Computed values

* Cs2Au2BeAs2 (space group C2/m, No. 12): r2SCAN formation energy -0.47 eV atom⁻¹
* KCu2Mo2Cl9 (space group P1): r2SCAN formation energy -1.14 eV atom⁻¹